Calculated properties

Ca3In2Si4 (#12) / DFT (r2SCAN) / reflectance (450 nm) 52 % / reflectance (550 nm) 50 % / reflectance (633 nm) 52 % / reflectance (650 nm) 52 %
Sr4YZn5 (#123) / DFT (r2SCAN) / reflectance (450 nm) 56 % / reflectance (550 nm) 54 % / reflectance (633 nm) 56 % / reflectance (650 nm) 56 %
MoCoZn (#107) / DFT (r2SCAN) / reflectance (450 nm) 56 % / reflectance (550 nm) 58 % / reflectance (633 nm) 59 % / reflectance (650 nm) 59 %
FeNi2Al4 (#166) / DFT (r2SCAN) / reflectance (450 nm) 39 % / reflectance (550 nm) 52 % / reflectance (633 nm) 57 % / reflectance (650 nm) 57 %
SmIr2Si2 (#139) / DFT (r2SCAN) / reflectance (450 nm) 44 % / reflectance (550 nm) 44 % / reflectance (633 nm) 49 % / reflectance (650 nm) 50 %
Hf2IrSi2 (#71) / DFT (r2SCAN) / reflectance (450 nm) 45 % / reflectance (550 nm) 46 % / reflectance (633 nm) 51 % / reflectance (650 nm) 52 %
Sr2CaInN (#123) / r²SCAN+rVV10 / reflectance (450 nm) 29 % / reflectance (550 nm) 27 % / reflectance (633 nm) 26 % / reflectance (650 nm) 26 %
Mg8ZnIn2 (#71) / DFT (r2SCAN) / reflectance (450 nm) 83 % / reflectance (550 nm) 81 % / reflectance (633 nm) 79 % / reflectance (650 nm) 79 %
CsRb2Te2 (#63) / r²SCAN+rVV10 / reflectance (450 nm) 19 % / reflectance (550 nm) 14 % / reflectance (633 nm) 12 % / reflectance (650 nm) 11 %
MgHf4Te8 (#166) / r²SCAN+rVV10 / reflectance (450 nm) 23 % / reflectance (550 nm) 31 % / reflectance (633 nm) 43 % / reflectance (650 nm) 45 %
MgTaRhIr (F-43m) / DFT (r2SCAN) / reflectance (450 nm) 41 % / reflectance (550 nm) 43 % / reflectance (633 nm) 49 % / reflectance (650 nm) 49 %
Sc2Ni2Si3 (Cmcm) / DFT (r2SCAN) / reflectance (450 nm) 44 % / reflectance (550 nm) 51 % / reflectance (633 nm) 52 % / reflectance (650 nm) 51 %
IrPt2Ga8 (C2/m) / DFT (r2SCAN) / reflectance (450 nm) 51 % / reflectance (550 nm) 51 % / reflectance (633 nm) 52 % / reflectance (650 nm) 52 %
NaPtCd2 (#225) / DFT (r2SCAN) / reflectance (450 nm) 48 % / reflectance (550 nm) 64 % / reflectance (633 nm) 78 % / reflectance (650 nm) 80 %
Sc2RhIr (P4/mmm) / DFT (r2SCAN) / reflectance (450 nm) 31 % / reflectance (550 nm) 50 % / reflectance (633 nm) 63 % / reflectance (650 nm) 65 %
δ-Ga / DFT (r2SCAN) / reflectance (450 nm) 87 % / reflectance (550 nm) 88 % / reflectance (633 nm) 88 % / reflectance (650 nm) 88 %
MgInSn (#107) / DFT (r2SCAN) / reflectance (450 nm) 87 % / reflectance (550 nm) 88 % / reflectance (633 nm) 88 % / reflectance (650 nm) 88 %
Pt3In2Sn (#63) / DFT (r2SCAN) / reflectance (450 nm) 44 % / reflectance (550 nm) 54 % / reflectance (633 nm) 62 % / reflectance (650 nm) 62 %
CaMg2Zn (#129) / DFT (r2SCAN) / reflectance (450 nm) 77 % / reflectance (550 nm) 83 % / reflectance (633 nm) 81 % / reflectance (650 nm) 81 %
Y3Pt2Ge4 (#12) / DFT (r2SCAN) / reflectance (450 nm) 39 % / reflectance (550 nm) 44 % / reflectance (633 nm) 49 % / reflectance (650 nm) 49 %
ScWMo2 (#44) / DFT (r2SCAN) / reflectance (450 nm) 57 % / reflectance (550 nm) 60 % / reflectance (633 nm) 63 % / reflectance (650 nm) 63 %
Zr6RuGe2 (#189) / DFT (r2SCAN) / reflectance (450 nm) 50 % / reflectance (550 nm) 52 % / reflectance (633 nm) 53 % / reflectance (650 nm) 55 %
Zr2Ni2Zn (#71) / DFT (r2SCAN) / reflectance (450 nm) 51 % / reflectance (550 nm) 52 % / reflectance (633 nm) 56 % / reflectance (650 nm) 58 %
Mg3Rh4Sn (P4/mmm) / DFT (r2SCAN) / reflectance (450 nm) 50 % / reflectance (550 nm) 55 % / reflectance (633 nm) 55 % / reflectance (650 nm) 56 %